Computed values

The neutral Ir vacancy in IrGe₂ (Fm-3m) (24-atom supercell, Ge-rich conditions) was studied in rev-vdW-DF2, where its defect formation enthalpy ΔHf equals 1.2 eV.

Within DD-r2SCANH, the neutral Al vacancy (site 4 of 4) in Al₃P₂As (P-4m2) (48-atom host supercell) is found to have a calculated largest gap near EF of 0.727 eV and a calculated HOMO-LUMO gap of 0.000 eV.

the (100) Nb₅W₂ surface (I4/mmm) (6.4 Å thick film) was studied in optPBE-vdW, where its E_vac − EF equals 4.0 eV.

Within SCAN, CaB4 (Pnma) (remark: doubtful: it includes the strain energy of another functional's geometry) is found to have an enthalpy of formation of -0.4 eV per atom.